Calculations on gaseous CI3 (name: triiodomethyl radical) with binary-encounter-Bethe (BEB) theory on Hartree-Fock orbitals with an ωB97M-V threshold (remark: not checked against measurements) yield a 8 eV total electron ionisation (EI) cross-section of 0.0718 Å², a 10 eV total electron ionisation (EI) cross-section of 0.430 Å², a 12 eV total electron ionisation (EI) cross-section of 2.05 Å², a 15 eV total electron ionisation (EI) cross-section of 5.13 Å², a 20 eV total electron ionisation (EI) cross-section of 9.46 Å² and a 30 eV total electron ionisation (EI) cross-section of 14.2 Å². With binary-encounter-Bethe (BEB) theory on Hartree-Fock orbitals with an ωB97M-V threshold, we obtain for gaseous CH2NH2 (name: aminomethyl radical) (remark: not checked against measurements) a 8 eV total electron ionisation (EI) cross-section of 0.130 Å², a 10 eV total electron ionisation (EI) cross-section of 0.393 Å², a 12 eV total electron ionisation (EI) cross-section of 0.635 Å², a 15 eV total electron ionisation (EI) cross-section of 1.06 Å², a 20 eV total electron ionisation (EI) cross-section of 2.08 Å² and a 30 eV total electron ionisation (EI) cross-section of 3.73 Å². Calculations on gaseous LuMe (name: methyllutetium) with binary-encounter-Bethe (BEB) theory on Hartree-Fock orbitals with an ωB97M-V threshold (remark: not checked against measurements; Hartree-Fock's electronic state may differ from DFT's) yield a 8 eV total electron ionisation (EI) cross-section of 0.693 Å², a 10 eV total electron ionisation (EI) cross-section of 1.61 Å², a 12 eV total electron ionisation (EI) cross-section of 2.53 Å², a 15 eV total electron ionisation (EI) cross-section of 3.75 Å², a 20 eV total electron ionisation (EI) cross-section of 5.53 Å² and a 30 eV total electron ionisation (EI) cross-section of 7.40 Å². Calculations on gaseous InH2(NMe3) (name: dihydrido(trimethylamine)indium) with binary-encounter-Bethe (BEB) theory on Hartree-Fock orbitals with an ωB97M-V threshold (remark: not checked against measurements) yield a 8 eV total electron ionisation (EI) cross-section of 0.506 Å², a 10 eV total electron ionisation (EI) cross-section of 1.07 Å², a 12 eV total electron ionisation (EI) cross-section of 1.89 Å², a 15 eV total electron ionisation (EI) cross-section of 3.25 Å², a 20 eV total electron ionisation (EI) cross-section of 6.26 Å² and a 30 eV total electron ionisation (EI) cross-section of 10.7 Å².